First-principles data

With HSE, we obtain for Al2LaC2 in P-3m1 (remark: without LO-TO splitting) a top optical phonon of 599 cm-1.
Calculations on Sr8BaAs6 in R-3 with GGA-PBEsol yield a hole mass (harmonic mean over directions) of 0.261 m_e, a shear modulus (Hill average) of 16.99 GPa, a Young's modulus (Hill average) of 43.77 GPa, an elastic constant C11 of 67.72 GPa and an elastic constant C12 of 30.02 GPa.
With HSE, we obtain for Ag4Rh in I4/m (uniaxial [001] strain of +2.4%) a lowest optical phonon at the zone centre (negative if imaginary) of 103.6 cm⁻¹.
Calculations on InAgCu in Cc with PET-OMat-S (machine-learned potential) yield a shear modulus (Hill average) of 18.22 GPa, a Young's modulus (Hill average) of 50.65 GPa, a highest zone-centre vibration of the computed cell of 211.5 cm⁻¹, a Poisson's ratio (Hill average) of 0.390, a longitudinal speed of sound in a polycrystal of 3.370 km/s and a transverse speed of sound in a polycrystal of 1.433 km/s.
With PET-MAD-S 1.6 (machine-learned potential), we obtain for SrTiPt2In in I-4m2 an elastic constant C44 of 28.29 GPa, a Poisson's ratio (Hill average) of 0.359, a longitudinal speed of sound in a polycrystal of 3.691 km/s, a transverse speed of sound in a polycrystal of 1.729 km/s and an elastic Debye temperature of 207.9 K.
With GGA-PBEsol, we obtain for Al2NbTi in P4/mmm (remark: without LO-TO splitting) a top optical phonon of 327 cm-1.
Calculations on Al2GaTi in I4/mmm with r²SCAN yield a phonon-limited resistivity at 300 K of 10 μΩ cm.
Calculations on SnPb4STe4 in R-3m with GGA-PBEsol yield a bulk modulus of 48 GPa.
With HSE, we obtain for ordered Mg0.4Cd0.2Zn0.4Te in R3m a volume of 32 Å³/atom.
Calculations on VFeSb in P63/mmc (-1.5% uniaxial strain along [1-100]) with HISS (remark: doubtful) yield a net moment of 0.9 μB/atom.
With r²SCAN, we obtain for BiAu3S4 in I-42m a density of 7.921 g/cm³, a mean distance to the nearest neighbour of 2.484 Å, a lattice constant a of 5.822 Å and a mean distance from the Au site to its 4 nearest neighbours of 2.458 Å.
With MACE-MPA-0 (machine-learned potential), we obtain for MgHfZnGa in Pmmm (+2.25% biaxial strain in the (010) plane) a lowest optical phonon at the zone centre (negative if imaginary) of 99.22 cm⁻¹.